* gas-phase reaction MnCp(CO)2(PEt3) → MnCp(CO)2 + PEt3: PBE0-D3(BJ) Mn-P distance to the leaving ligand in the reactant 2.199 Å, total Wiberg-Mayer bond order to the leaving ligand 0.64, relaxed force constant of the bond that breaks 189 N/m, Bader charge on the leaving ligand in the reactant 0.22 e, electronic dissociation energy to unrelaxed fragments 258 kJ/mol
* single Cu adatom on monolayer MoS2 under 3% of biaxial tension: HSE06//r2SCAN+rVV10 (remark: the same calculation in r2SCAN+rVV10 missed its lab check on barriers; the program warned about an electronic state; may depend on the cell and k-mesh) hopping diffusion barrier in the easiest direction 0.368 eV
* HfO2 (polar orthorhombic Pca2₁) doped with Gd on 12.5% of the cation sublattice and charge-balanced by vacancies on 3.12% of O sites, stress-free, single Hf28Gd4O62 special quasirandom structure, collective polarization reversal through the Pbcm intermediate with oxygen crossing the cation planes: r2SCAN+rVV10 (remark: 4f levels left out) volume per cation site (at the transition state) 33.52 Å³, calculated band gap (at the transition state) 3.77 eV
* initially bare Cu(111), then modified (added H: 18.2 per nm²), recoil ejection of H from the surface, kick along the outward normal to the H atom, which has 3 H-Cu bonds to the surface and is outermost, 0.66 nm² cell at 0 K, one trajectory after a recoil of 2.491 eV: r2SCAN molecular dynamics kinetic energy of the H along the normal (at 2.55 fs) 1.95 eV, kinetic energy of the H along the normal (at 5.75 fs) 0.94 eV, kinetic energy of the H along the normal (at 10.77 fs) 0.36 eV, kinetic energy of the H along the normal (at 16.95 fs) 0.20 eV
* free-standing (110) slab of polar orthorhombic (Pca21) HfO2 with 8 cation layers, polar axis along c, 5 H2O adsorbed on each surface per 36 Å² cell: r2SCAN on r2SCAN+rVV10 geometries (remark: not checked against measurements; some molecules are loosely bound and turn easily; sensitive to the arrangement of H) magnitude of the difference between its faces' vacuum levels 0.20 eV
* InGaZnO4 (indium gallium zinc oxide) (P2/m), rhenium on the gallium site, Ga and Zn ordered in rows, charge +3, spin 1/2, about Cs symmetry, nucleus: O with 1 Re at 1.81 Å and 2 Zn at 2.11 to 2.12 Å, 1.81 Å from the atom with the most spin: r2SCAN on HSE06 geometries (remark: in a test radical the isotropic part was over 25% off the all-electron value) isotropic ¹⁷O hyperfine coupling a -15.9 MHz, axial ¹⁷O hyperfine coupling b (A∥ = a + 2b) -20.9 MHz
* aqueous [Cu(NH2OH)(H2O)5]²⁺, octahedral, doublet, ligand bound by 1 amine N, protonated at O on N; ligand, in any protonation state: hydroxylamine: B3LYP-D4/C-PCM with no outer waters highest harmonic wavenumber 3839 cm-1
* reactant complex of the gas-phase reaction Si(CH3)3(NHSi(CH3)3) + Si(OH)3(Si(OH)3) → Si(CH3)3(Si(OH)3) + Si(CH3)3(NHSi(OH)3), singlet; second reactant: a molecular model of an oxygen vacancy, which is an Si-Si bond; surface modeled: silica: PBE0-D3(BJ)//ωB97X-D3(BJ) (remark: not checked against measurements) enthalpy at 298 K relative to the separated reactants -51.4 kJ/mol
* reaction Cu(P(CH3)3)* → Cu* + P(CH3)3* on Al-terminated θ-CuAl2(001) precovered with 10.9 Al per nm², slab cell with a surface area of 1.46 nm²: RPBE//rev-vdW-DF2 activation barrier from the adsorbed reactant 0.70 eV, reverse activation barrier from the separately adsorbed products 0.87 eV, energy of the transition state less that on the clean surface, both relative to the gas -0.34 eV
* a-SiO2 (4.1 OH/nm²), F atom (in F3W; bonded to W; accepting an H bond from O; one of 3 alike) of the adsorbed product of the step O-H* + (O)2WF4* → (O)3WF3* + HF (earlier: WF6 binds at O-H and loses F as HF, then the grafted group loses F as HF to another O-H), surface concentration Γ = 0.69 nm⁻²: PBEsol ΔSCF on r2SCAN+rVV10 geometries (remark: not checked against measurements; one small patch, and a learned potential made the glass; the surface is metastable, as it has a lower form; the product may have lower forms) core-level F 1s binding-energy shift (relative to F bonded to W in gaseous WF6) -1.82 eV
* planar-constrained hexagonal h-Al0.67Sc0.33N with 8.33% of the cations replaced by In, σ = 0, single SQS configuration, Al28Sc16In4N48: DFT-PBEsol (remark: not checked against measurements) energy relative to the wurtzite phase 66.6 meV per formula unit
* Ta-doped Rh(111) with 0.25 ML Ta substituted in the surface layer: DFT-PBEsol (remark: the added element's arrangement is assumed) d-band centre of top-layer Rh relative to the Fermi level -1.88 eV, d-band centre of top-layer Ta relative to the Fermi level 0.26 eV
* zinc-blende indium(III) phosphide, vacant phosphorus site, total magnetization (μB): 1 for q = +2, 0 for q = +1: hybrid DFT (HSE06) (remark: one charge is never the lowest (negative U); such values missed their lab check) relaxation energy (charge +1, from the geometry of charge +2) 0.65 eV
* L12 scandium trialuminide, hafnium on the aluminum site: DFT-PBEsol (remark: not checked against measurements) lowest principal value of the elastic dipole (positive if it expands the crystal) 5.6 eV, middle principal value of the elastic dipole (positive if it expands the crystal) 5.6 eV, highest principal value of the elastic dipole (positive if it expands the crystal) 8.3 eV
* BH3* + Cl* -> BH2* + HCl* on Mo (110): r2SCAN+rVV10//rev-vdW-DF2 (remark: not checked against measurements) reaction energy (each species adsorbed separately) 2.39 eV
* rutile stannic oxide (P42/mnm), vacant oxygen site, charge +1, spin 1/2, about C2v symmetry, nucleus: Sn with 6 O at 2.06 to 2.08 Å, 3.76 Å from the atom with the most spin, mean of 2 alike: hybrid DFT (HSE06) (remark: the isotropic part lacks core polarization) principal ¹¹⁹Sn hyperfine value (smallest in size) -168 MHz, principal ¹¹⁹Sn hyperfine value (middle in size) -169 MHz, principal ¹¹⁹Sn hyperfine value (largest in size) -171 MHz
* reaction TiCl2* + H* → TiCl* + HCl* on Si/Ti-terminated C54-TiSi2(131) (axes a < b < c): harmonic transition-state theory on r2SCAN+rVV10//rev-vdW-DF2 (remark: the same calculation in rev-vdW-DF2 missed its lab check on barriers; freeing the products takes more than this barrier; the saddle is mainly another motion than the bond's breaking; a reactant or product has no intact minimum) log10 of the forward rate constant in s⁻¹ (200 °C, per site at unit coverages) -18.1, log10 of the forward rate constant in s⁻¹ (300 °C, per site at unit coverages) -12.4, log10 of the forward rate constant in s⁻¹ (400 °C, per site at unit coverages) -8.5
* splitting of a free IrCl(CO) molecule into neutral Ir(CO) and Cl fragments: ωB97M-V//ωB97X-D3(BJ) (remark: not checked against measurements) bond dissociation energy at 0 K 3.50 eV
* gas-phase dissociative ionization e⁻ + W(NtBu)(NMe2) → W(NtBu)⁺ + NMe2 + 2 e⁻: B2GP-PLYP-D3(BJ)//ωB97X-D3(BJ) (remark: not checked against measurements; a ground state's spin is unsure) thermochemical threshold energy at 0 K 10.12 eV
* hydrogen-covered silicon (110) surface, reaction PH3(g) + H* → PH2* + H2(g) (exchange with a surface group; the two bonds swap partners) at a surface Si atom, in-plane supercell area 1.25 nm²: r2SCAN+rVV10 (remark: not checked against measurements) activation barrier (from the adsorbed state) 2.19 eV, transition-state energy (relative to the separated reactants) 2.05 eV, reverse barrier (from the adsorbed products) 2.24 eV, overall barrier (largest rise from any state to a later one, desorption included) 2.19 eV
* reaction cyclo[C(CH2CH3)(Si)CHCHCHCH]* → (EtCp)* + Si* on Ni/Si-terminated NiSi(010) (axes b < a < c): harmonic transition-state theory on rev-vdW-DF2 (remark: this method missed its lab check on barriers) log10 of the forward rate constant in s⁻¹ (200 °C) 8.2, log10 of the forward rate constant in s⁻¹ (300 °C) 9.1, log10 of the forward rate constant in s⁻¹ (400 °C) 9.8, log10 of the backward rate constant in s⁻¹ (300 °C, per site at unit coverages) 5.1
* gaseous La(tBu)Cl2⁻, doublet, anion of: (tert-butyl)dichlorolanthanum: ωB97X-D3(BJ) Hirshfeld charge on the La atom 0.21 e, Hirshfeld charge on the tert-butyl ligand -0.37 e, Hirshfeld charge on each Cl atom -0.42 e, Hirshfeld spin population on the La atom 0.87, Hirshfeld spin population on the tert-butyl ligand 0.10, Hirshfeld spin population on each Cl atom 0.01
* monoclinic HfO2(010) between TiN(001) electrodes with 7.5 more O per nm², O atom (bonded to 3 Hf at 2.07 to 2.23 Å and 1 La at 2.30 Å; bonded to the added La; 4.8 Å into the monoclinic HfO2(010) from the electrode's outer plane) at La on Hf's site (3.0 Å into the monoclinic HfO2(010) from the electrode's outer plane) in a stack: LAK ΔSCF on r2SCAN geometries (remark: atoms' shifts narrowly missed their lab check; one small model of the interface; includes a wider rearrangement of the stack; the shift's zero is unsure by a few tenths of an eV) core-level O 1s binding-energy shift (relative to the mean line 3 to 5.5 Å from the metal in the monoclinic HfO2(010) without the defect) -0.45 eV
* gas-phase ion-pair production with cation rearrangement (e⁻ + C6F12O → CF3CFC(O)CF(CF3)2⁺ + F⁻ + e⁻), parent molecule: perfluoro(2-methyl-3-pentanone): PBE0-D3(BJ)//ωB97X-D3(BJ) (remark: not checked against measurements) thermochemical threshold energy at 0 K 10.56 eV
* InGaZnO4 (R3m) containing 3.1×10²¹ cm⁻³ of Ta_Ga defects (25% of Ga sites), periodically doped crystal, Ga and Zn segregated by layer, neutral dopants, cell held at the pristine r2SCAN size and shape, no spin-orbit interaction: HSE06 on r2SCAN geometries (remark: not checked against measurements; dopant states pin the Fermi level, so the carrier count is an estimate) Fermi level above the conduction band edge (undoped host with as many electrons in rigid bands) 2.393 eV, density of states at the Fermi level (undoped host with as many electrons in rigid bands) 4.1e+21 per eV per cm³
* elementary step CHOH* + * → COH* + H* on Mo5Si3(110) with Si termination: r2SCAN+rVV10//rev-vdW-DF2 (remark: the same calculation in rev-vdW-DF2 missed its lab check) activation barrier from the adsorbed reactant 0.45 eV
* O-site N in amorphous Ga-Zn mixed oxide ([Ga]:[Zn] = 1:1), for E_F at the conduction band minimum and ½N2 and ½O2 reservoirs, at the oxygen site formerly bound to gallium at 1.80 and 1.83 Å and zinc at 1.95 Å: DFT (r2SCAN) (remark: a learned potential made the glass; not checked against measurements, and a related check on crystals missed; a single hole may be bound too weakly; one site in one model) formation energy (charge 0) 4.48 eV
* amorphous indium gallium zinc oxide with an atomic ratio of In:Ga:Zn = 10:1:1, O atom (bonded to 2 In, 1 Ga and 1 Zn at 1.95 to 2.33 Å), melt-quench model no. 2, without defects: HSE06 on r2SCAN geometries (remark: such values missed their lab check; a learned potential made the glass) quadrupole coupling C_Q of ¹⁷O 2.91 MHz
* amorphous indium gallium zinc oxide with an atomic ratio of In:Ga:Zn = 1:1:2, O atom (bonded to 2 In and 2 Zn at 1.91 to 2.20 Å), melt-quench model no. 3, without defects: HSE06 on r2SCAN geometries (remark: such values missed their lab check; a learned potential made the glass; the sign means little, as η is near 1) quadrupole coupling C_Q of ¹⁷O -1.82 MHz
* Sn-doped InAs (F-43m, 6.25% of In sites substituted, 1.1×10²¹ cm⁻³), neutral dopants in a periodic supercell, lattice constants fixed at the undoped r2SCAN+rVV10 values, without SOC: TASK on r2SCAN geometries (remark: not checked against measurements) spectral weight kept by the unfolded band (at the Fermi surface) 60 %, share of the band on Sn (at the Fermi surface) 16 %, share of the band on the replaced atom before doping (at the Fermi surface) 3.2 %
* all-amorphous HfO2-on-SiO2 stack, Si atom (bonded to 4 O at 1.59 to 1.71 Å; 2.1 Å from the defect's centre; 1.6 Å into the amorphous SiO2 from the interface) at an O vacancy (charge +2; 0.3 Å into the amorphous HfO2 from the interface) in a stack: HSE06 ΔSCF (remark: atoms' shifts narrowly missed their lab check; one small model of the interface; includes a wider rearrangement of the stack; atoms move off their sites; the frozen core made Si's shifts 12% too large in test molecules) core-level Si 2p binding-energy shift (relative to the same atom without the defect) 1.89 eV
* (010)-oriented 180° domain boundary in polar orthorhombic Hf0.750Zr0.250O2, space group Pca2_1, same tetragonal pattern on both sides, polar layers in registry, one random alloy configuration, 216-site supercell: LDA on r2SCAN+rVV10 geometries (remark: not checked against measurements) wall energy 423 mJ/m², mean barrier for the wall to move one step, held flat (with oxygen staying in its cation tetrahedron) 47 mJ/m²